Computed values

Within r2SCAN+rVV10, InCsBr$_4$ (Pnma) is found to have an average net Bader charge per Cs atom of 0.88 e, an average net Bader charge per In atom of 1.46 e and an average net Bader charge per Br atom of -0.58 e.
PdY$_6$Br$_{10}$ (P$\bar{1}$) was studied in r2SCAN+rVV10, where its average net Bader charge per Y atom equals 1.81 e, its average net Bader charge per Pd atom equals -3.11 e and its average net Bader charge per Br atom equals -0.77 e.
Within r²SCAN, PaPrBa$_2$O$_6$ (P2$_1$/c) is found to have an average net Bader charge per Ba atom of 1.57 e, an average net Bader charge per Pr atom of 2.19 e, an average net Bader charge per Pa atom of 2.89 e and an average net Bader charge per O atom of -1.37 e.
Sc3RhPdGa3Ge (P-6) was studied in r²SCAN, where its average net Bader charge per Sc atom equals 1.59 e, its average net Bader charge per Rh atom equals -1.40 e, its average net Bader charge per Pd atom equals -1.64 e, its average net Bader charge per Ga atom equals -0.06 e and its average net Bader charge per Ge atom equals -1.54 e.